Calculated properties

Crystal; Space group; System; Method; Result
intermetallic WPtCd; #129; (001) in-plane biaxial strain of -1.5%; DFT-r2SCAN; "electronic density of states near the Fermi level (within about 0.2 eV) 0.398 states/eV per atom; ΔE vs. the undeformed cell 9.816 meV per atom; direction-averaged in-plane stress σ_ip (positive for tension) -6.202 GPa"
Hf4C3O; #65; -; DFT-PBEsol; "electronic density of states near the Fermi level (within about 0.2 eV) 0.218 states/eV per atom; G_VRH 177.1 GPa; VRH-averaged elastic modulus E 427.8 GPa; Poisson's ratio (Hill) 0.208; longitudinal wave speed c_L in a polycrystal 6.040 km s⁻¹; aggregate shear-wave velocity V_S 3.667 km s⁻¹"
intermetallic Nb2MoRu; #225; -; r2SCAN+rVV10+SOC; "electronic density of states near the Fermi level (within about 0.2 eV) 0.445 states/eV per atom; Fermi-surface average of v_F 4.184 10⁵ m/s"
Mo2Al3; C2/m; -; DFT-HSE06; "electronic density of states near the Fermi level (within about 0.2 eV) 0.508 states/eV per atom; G_VRH 90.94 GPa; VRH-averaged elastic modulus E 231.7 GPa; Poisson's ratio (Hill) 0.274; longitudinal wave speed c_L in a polycrystal 6.939 km s⁻¹; aggregate shear-wave velocity V_S 3.874 km s⁻¹"